1. HfGaAlGe (#119): r²SCAN theoretical density 8.56 g/cm³, atomization energy per atom 4.52 eV atom⁻¹, total DOS at the Fermi energy 0.436 per eV per atom
2. BaAg2Se2 (#139): r2SCAN+rVV10 theoretical density 6.92 g/cm³, formation energy with respect to competing phases 9 meV/atom, atomization energy per atom 3.83 eV atom⁻¹
3. RhSiTe (#14): r2SCAN+rVV10 theoretical density 7.49 g/cm³, formation energy with respect to competing phases 10 meV/atom, atomization energy per atom 4.92 eV atom⁻¹
4. Ni2Cu49Ge6 (#12): r²SCAN theoretical density 9.09 g/cm³, formation energy with respect to competing phases 17 meV/atom, atomization energy per atom 3.92 eV atom⁻¹, total DOS at the Fermi energy 0.32 per eV per atom
5. Cu16Al16Si4O41 (#8): r2SCAN+U+rVV10 theoretical density 4.60 g/cm³, formation energy with respect to competing phases 48 meV/atom, total DOS at the Fermi energy 0.10 per eV per atom
6. Hf2V2WO12 (#60): r²SCAN theoretical density 4.67 g/cm³, formation energy with respect to competing phases 5 meV/atom, atomization energy per atom 6.70 eV atom⁻¹
7. CsPt5InTe2 (P4/mmm): r²SCAN theoretical density 11.83 g/cm³, formation energy with respect to competing phases 49 meV/atom, atomization energy per atom 4.52 eV atom⁻¹, total DOS at the Fermi energy 0.52 per eV per atom
8. RhIn3 (#136): r²SCAN theoretical density 8.37 g/cm³, formation energy with respect to competing phases -47 meV/atom, atomization energy per atom 3.55 eV atom⁻¹, total DOS at the Fermi energy 0.19 per eV per atom
9. Li5TlO4 (#59): r²SCAN theoretical density 4.58 g/cm³, formation energy with respect to competing phases 85 meV/atom, atomization energy per atom 3.77 eV atom⁻¹
10. Cu2Ga4O7 (#12): r2SCAN+U theoretical density 6.08 g/cm³, formation energy with respect to competing phases 24 meV/atom
11. Zr6In2N (Fm-3m): r²SCAN theoretical density 7.19 g/cm³, formation energy with respect to competing phases 79 meV/atom, atomization energy per atom 5.49 eV atom⁻¹, total DOS at the Fermi energy 0.92 per eV per atom
12. Ni23Ge6Se4 (#8): r2SCAN+rVV10 theoretical density 8.61 g/cm³, formation energy with respect to competing phases 6 meV/atom, atomization energy per atom 4.77 eV atom⁻¹, total DOS at the Fermi energy 0.34 per eV per atom
13. Nd3TaO7 (#63): HSE06 theoretical density 7.64 g/cm³, formation energy with respect to competing phases 10 meV/atom
14. NiPdTe3 (P63mc), no spin: r2SCAN+rVV10 theoretical density 8.26 g/cm³, atomization energy per atom 3.64 eV atom⁻¹, total DOS at the Fermi energy 0.619 per eV per atom
15. SrGe (#14): r²SCAN theoretical density 4.68 g/cm³, formation energy with respect to competing phases 71 meV/atom, atomization energy per atom 3.49 eV atom⁻¹
16. LuAlO3 (Pnma): r²SCAN theoretical density 8.34 g/cm³, formation energy with respect to competing phases 9 meV/atom, atomization energy per atom 6.87 eV atom⁻¹; vs observed: density = 8.34 g/cm³ (perovskite, single crystal)
17. KLaBiScO6 (#7): r²SCAN theoretical density 6.31 g/cm³, formation energy with respect to competing phases 14 meV/atom, atomization energy per atom 5.36 eV atom⁻¹
18. Ag2Te (#1): r2SCAN+rVV10 theoretical density 8.07 g/cm³, atomization energy per atom 3.00 eV atom⁻¹; vs observed: Ag2Te (P21/c): density = 8.32 g/cm³, cohesive energy = 2.82 eV per atom (heats of formation)
19. Mg8Cd8Zn15PtTe32 (#81): HSEsol theoretical density 5.40 g/cm³, formation energy with respect to competing phases 46 meV/atom
20. La3Ge5 (#155): r²SCAN theoretical density 6.51 g/cm³, formation energy with respect to competing phases -16 meV/atom, atomization energy per atom 4.75 eV atom⁻¹, total DOS at the Fermi energy 0.38 per eV per atom
21. SrZn2P2 (#164): LAK theoretical density 4.40 g/cm³, formation energy with respect to competing phases -104 meV/atom
22. Ag3Hg(AsO4)Te (#19): r²SCAN theoretical density 7.45 g/cm³, atomization energy per atom 3.19 eV atom⁻¹
23. BiGaF8 (#12): r2SCAN+rVV10 theoretical density 4.76 g/cm³, formation energy with respect to competing phases 27 meV/atom, atomization energy per atom 3.61 eV atom⁻¹
24. CaLu2Hf3N6 (#12): r²SCAN theoretical density 11.22 g/cm³, formation energy with respect to competing phases -3 meV/atom, atomization energy per atom 6.84 eV atom⁻¹, total DOS at the Fermi energy 0.17 per eV per atom